F2 adsorbed on Ir(111)-(2×2)-O with 0.25 ML O in fcc hollows, coverage 0.98 per nm², reacted: split into 2 × F (on Ir), 1 F-F bond opened
functional: r²SCAN+rVV10
dispersion component of the adsorption energy from the nonlocal correlation functional: -0.19 eV

adsorbed O3 on bare Ta(110), coverage 0.81 per nm², reacted: split into 3 × O (on Ta), 2 O-O bonds opened
functional: r²SCAN+rVV10
dispersion component of the adsorption energy from the nonlocal correlation functional: -0.25 eV

Ru(EtCp)2 adsorbed on bare α-MoO3(010), molecularly adsorbed at 0.77 per nm²
functional: r²SCAN+rVV10
remark: the gap nearly closes, so it's sensitive to the cell and method
dispersion component of the adsorption energy from the nonlocal correlation functional: -0.57 eV